Calculated properties

OFR2 run on CaNbPd6 (P4/mmm), neutral missing palladium atom (next to 4 Nb and 8 Pd), supercell of 32 atoms (remark: doubtful) finished: average DOS within approximately ±0.4 eV of the Fermi level = 0.376 states/eV per atom
optB88-vdW run on La2FeIr3P4 (P-4m2) finished: average DOS within approximately ±0.4 eV of the Fermi level = 0.532 states/eV per atom
HISS run on hexagonal ZrO, antimony substituting for zirconium (6-fold site), doped with 16.7% antimony finished: average DOS within approximately ±0.4 eV of the Fermi level = 0.201 states/eV per atom
rev-vdW-DF2 run on Mn2N (P-31m), oxygen substituting for nitrogen (site 1 of 2), 1 of 9 replaced finished: average DOS within approximately ±0.4 eV of the Fermi level = 0.807 states/eV per atom, spin polarization around the Fermi energy = 6.53 %, net magnetic moment of the simulation cell (spin only) = 38.41 Bohr magnetons, max. atomic spin moment ms = 2.296 Bohr magnetons
DFT-r2SCAN run on Sc2Ni3Ge2 (Cm) finished: average DOS within approximately ±0.4 eV of the Fermi level = 0.618 states/eV per atom
DFT-r2SCAN run on B2 PdAl finished: average DOS within approximately ±0.4 eV of the Fermi level = 0.325 states/eV per atom
DFT-r2SCAN run on Ti4AlC2S (P-6m2) finished: average DOS within approximately ±0.4 eV of the Fermi level = 0.322 states/eV per atom
DFT-r2SCAN run on La2Ag3CuSn4 (P-4m2), neutral missing tin atom (site 3 of 3), supercell of 30 atoms finished: average DOS within approximately ±0.4 eV of the Fermi level = 0.403 states/eV per atom